| Crystal | Space group | Case | measured | Method | Remark | Result |
|---|---|---|---|---|---|---|
| LaYGe2 | Amm2 | - | - | LAK | - | E_f -0.8 eV per atom |
| FeB2 | P63/mmc, hexagonal | - | - | r2SCAN | - | softest optical mode frequency at q = 0 (negative if unstable) 272.1 cm^-1 |
| Mg2In3GaO8 | R-3m | -3.6% biaxial strain in the (11-20) plane | - | r2SCAN | - | out-of-plane strain ε⊥ for the (11-20) orientation 3.293 % |
| CaAs2 | C2/m, monoclinic | - | - | r2SCAN | - | shortest distance between calcium and a neighbouring atom 3.027 Å |
| Zr4O | Pm-3m, cubic | - | - | MACE-MPA-0 (machine-learned potential) | - | softest optical mode frequency at q = 0 (negative if unstable) 34.52 cm^-1 |
| Ca2NCl | R-3m, rhombohedral | - | - | PBEsol | - | mean atomic volume 18 A^3/atom |
| InNiSb | F-43m | - | - | vdW-DF3-opt2 | - | incompressibility 87 GPa |
| MoRuGe | P-6m2 | - | - | PET-MAD-S 1.6 (machine-learned potential) | - | incompressibility 200 GPa |
| Au | Fm-3m | - | - | HISS | - | DOS near EF (about ±0.2 eV) 0.222 states/eV per atom; mean Fermi velocity ⟨vF⟩ 17.28 10⁵ m/s |
| HfSe3 | P21/m, monoclinic | shear strain of +1.5% between the [100] and [010] directions | unstrained HfSe3 (P21/m): highest zone-centre phonon = 296 cm⁻¹ (298 K, Ag mode, Raman) | HSE06+D3(BJ) | without LO-TO splitting | highest phonon wavenumber at q = 0 (without LO–TO splitting) 301 cm^-1 |
| Ga7As6P | I-4m2, tetragonal | - | - | HISS | - | calculated lowest direct bandgap 1.918 eV |
| Cd2Mg2SeTe3 | R3m | - | - | PBEsol | - | softest optical mode frequency at q = 0 (negative if unstable) 24.71 cm^-1 |